| Crystal | Case | Functional | Remark | Result |
|---|---|---|---|---|
| OH-terminated amorphous HfO2 (6.7 OH nm⁻²) | reaction O-H* + InMe3 → O-InMe2* + CH4 (InMe3 = trimethylindium) at a full inhibitor layer of aniline (bound by aniline + OH* → C6H6N* + H2O; 4.2 per nm²), slab cell with a surface area of 1.19 nm² | r2SCAN+rVV10 | one patch of a glass that a learned potential made | Bader charge of the reacting O atom at the transition state -1.31 e; Bader charge of the reacting H atom at the transition state 0.46 e; Bader charge of the reacting In atom at the transition state 1.33 e; Bader charge of the reacting C atom at the transition state -0.48 e |
| amorphous SiO2 after drying, with exposed, strained Si and a free OH coverage of 1.4 per nm² | reaction RuCp2 → Ru(C5H5)* + C5H5* (opening one of the surface's Si-O bonds; RuCp2 = bis(cyclopentadienyl)ruthenium), cell footprint 1.45 nm², gas pressure set to 10 Pa | transition-state theory on ωB97M-V//r2SCAN+rVV10 | r2SCAN+rVV10 missed its lab check on sticking probabilities; an unconfirmed saddle; one patch of a glass that a learned potential made; the product can fall back, so it assumes a further step that takes 1 s; the slab has a lower form; with estimated vibrations | log10 of the net rate per site in s⁻¹, ignoring competing reactions (150 °C) -14.1; log10 of the net rate per site in s⁻¹, ignoring competing reactions (250 °C) -13.7; log10 of the net rate per site in s⁻¹, ignoring competing reactions (350 °C) -13.4; log10 of the net rate per site in s⁻¹, ignoring competing reactions (450 °C) -13.1 |
| TiN(100) (clean surface) | reaction LaCp3 → C15H14La* + H* (by C-H scission, on the surface's metal atoms; LaCp3 = tris(cyclopentadienyl)lanthanum) at a full inhibitor layer of aniline (bound by aniline → C6H6N* + ½ H2; 4.5 per nm²), cell footprint 1.78 nm², gas pressure set to 10 Pa | transition-state theory on rev-vdW-DF2//r2SCAN+rVV10 | not checked against measurements; its electronic state is in doubt; other bonds change too; with estimated vibrations | Arrhenius activation energy of the reaction from the adsorbed state (250 °C) 2.92 eV; log10 of the rate constant of the reaction from the adsorbed state in s⁻¹ (250 °C) -15.4 |
| pristine W(110) | reaction [C6H5N]H* + MoO2(acac)2 → [C6H5N]MoO2(acac)* + Hacac (MoO2(acac)2 = bis(acetylacetonato)dioxomolybdenum) at a full inhibitor layer of aniline (bound by aniline → C6H6N* + ½ H2; 2.7 per nm²), slab cell with a surface area of 1.48 nm² | r2SCAN+rVV10 | not checked against measurements; from a constrained structure, not a true saddle | transition-state energy (relative to the separated reactants) -1.40 eV; activation barrier (from the adsorbed state) 1.71 eV |
| bare Ru(0001) | reaction [C9H15N2]* + Ru(EtCp)2 → EtCp* + [C9H15N2]Ru(EtCp)* (Ru(EtCp)2 = bis(ethylcyclopentadienyl)ruthenium) at a full inhibitor layer of 1,3-diisopropylimidazol-2-ylidene (bound by IiPr → C9H15N2* + ½ H2; 1.9 per nm²), 1.57 nm² cell, gas at 10 Pa | transition-state theory on optB88-vdW//r2SCAN+rVV10 | not checked against measurements; from a constrained structure, not a true saddle; the final products' energy is unknown; with estimated vibrations | log10 of the net rate per site in s⁻¹, ignoring competing reactions (150 °C) -64.5; log10 of the net rate per site in s⁻¹, ignoring competing reactions (250 °C) -52.5; log10 of the net rate per site in s⁻¹, ignoring competing reactions (350 °C) -44.3 |
| bare Cu(111) | reaction [C8H17S]* + RuO4 → [C8H17S]ORuO3* at a full inhibitor layer of 1-octanethiol (bound by OctSH → C8H17S* + ½ H2; 6.1 per nm²), 1.48 nm² cell, gas at 10 Pa | transition-state theory on rev-vdW-DF2//r2SCAN+rVV10 | not checked against measurements; from a constrained structure, not a true saddle; the top may be a constrained point on the way into the layer; with estimated vibrations | log10 of the net rate per site in s⁻¹, ignoring competing reactions (150 °C) -22.5; log10 of the net rate per site in s⁻¹, ignoring competing reactions (250 °C) -18.1; log10 of the net rate per site in s⁻¹, ignoring competing reactions (350 °C) -15.0 |